Computed values

- amorphous Al$_{0.5}$Si$_{0.25}$Ta$_{0.25}$O$_{1.875}$: a learned potential mass density 3.995 g/cm^3, number density of atoms 72.23 atoms/nm³, mean cation coordination number 4.474
- amorphous Si$_{0.5}$Y$_{0.32}$B$_{0.18}$O$_{1.75}$: r2SCAN with HSE06's shift (remark: a learned potential made the glass) calculated E$_{Tauc}$ 6.58 eV, index of refraction (n) for 633 nm light 1.665
- amorphous Al$_{0.69}$Zr$_{0.21}$Ti$_{0.1}$O$_{1.655}$: r2SCAN meta-GGA (remark: a learned potential made the glass) static dielectric constant 13.0
- amorphous Si$_{0.91}$P$_{0.09}$O$_{2.045}$: r2SCAN meta-GGA (remark: a learned potential made the glass) static dielectric constant 3.86
- amorphous In$_{0.78}$Sn$_{0.22}$O$_{1.61}$: r2SCAN+rVV10 (remark: a learned potential made the glass) mass density 6.722 g/cm^3, elastic modulus 103 GPa, mean cation coordination number 5.62, mean bond length 2.132 angstrom, formation energy -1.76 eV atom⁻¹
- amorphous Al68Y22Si10 oxide: r2SCAN+rVV10 (remark: a learned potential made the glass) mass density 3.531 g/cm^3, elastic modulus 123 GPa, mean cation coordination number 4.81, mean bond length 1.942 angstrom, formation energy -3.34 eV atom⁻¹
- amorphous Si$_{0.72}$B$_{0.23}$Ge$_{0.05}$O$_{1.885}$: r2SCAN meta-GGA (remark: a learned potential made the glass) static dielectric constant 3.86
- amorphous Al$_{30}$Ta$_{13}$Ti$_{57}$: r2SCAN meta-GGA (remark: a learned potential made the glass) mass density 5.772 g/cm^3, mean coordination 12.3, mean bond length 2.886 angstrom, formation energy -0.108 eV atom⁻¹
- amorphous La$_{0.38}$Ti$_{0.3}$Hf$_{0.17}$Nb$_{0.15}$O$_{1.885}$: r2SCAN meta-GGA (remark: a learned potential made the glass) static dielectric constant 24.1
- amorphous Si61N25C14 at 2.700 g/cm³: r2SCAN with HSE06's shift (remark: a learned potential made the glass; this method failed a lab check: refractive index) index of refraction (n) for 633 nm light 3.161
- amorphous In$_{6}$Se$_{94}$: r2SCAN+rVV10 (remark: a learned potential made the glass) mass density 4.408 g/cm^3, elastic modulus 13.7 GPa, mean coordination 2.20, mean bond length 2.429 angstrom, formation energy 0.00648 eV atom⁻¹
- amorphous Si$_{0.52}$La$_{0.22}$Y$_{0.17}$Al$_{0.09}$O$_{1.76}$: r2SCAN with HSE06's shift (remark: a learned potential made the glass) index of refraction (n) for 633 nm light 1.728
- amorphous S$_{46}$Si$_{20}$Te$_{34}$: r2SCAN with HSE06's shift (remark: a learned potential made the glass) index of refraction (n) for 1550 nm light 2.740
- amorphous In37Zn34Sn29 oxide: r2SCAN with HSE06's shift (remark: a learned potential made the glass) index of refraction (n) for 633 nm light 2.103
- amorphous Ge50As17S21Se12: r2SCAN with HSE06's shift (remark: a learned potential made the glass) index of refraction (n) for 1550 nm light 3.987
- amorphous B$_{0.54}$Si$_{0.31}$Na$_{0.15}$O$_{1.505}$: r2SCAN+rVV10 (remark: a learned potential made the glass) mass density 2.118 g/cm^3, elastic modulus 36.8 GPa, mean cation coordination number 3.76, mean bond length 1.686 angstrom, formation energy -2.66 eV atom⁻¹